DFT results

GeO4Ti (Cc) by SevenNet-l3i5 (machine-learned potential) → volume 22.0 Å3/atom
ZnTiIrGa (F-43m), on the lattice of MgTiIrGa by DFT-HSE06 → computed VBM–CBM gap 0.64 eV
SSc2Si (R-3m) by DFT-HSE06 → lowest q = 0 optical phonon frequency ν_opt (minus sign if imaginary) 190.0 cm⁻¹
Ba2O6SnTi (Amm2) by DFT-r2SCAN → formation energy -2.98 eV/atom